DFT results

We ran DFT (PBEsol) on CeSn in #194 and found that its heat of formation is -0.24 eV per atom.
When ZrPt2Ga in #131 is calculated with HSE06 hybrid DFT, the density of states within about 0.4 eV of the Fermi energy is 0.414 states/eV per atom.